Computed values

Crystal, Symmetry, System, Method, Result
Ca2PdZn4Si3, P-4m2, "Na substituting for Ca, 1 in 8", r2SCAN+SOC, density of states within about 0.4 eV of the Fermi energy 0.307 states/eV per atom
HfTi2Cr2N5, "R3m, rhombohedral", "Zr replacing Ti (site 1 of 2), 1 in every 8 substituted", HSE, net spin magnetization integrated over the cell 21 μ_B; maximum local spin moment 2.521 μ_B